According to r2SCAN, Al$_3$Ir$_2$La (Cmcm, orthorhombic) has a calculated band gap of 0.00 eV.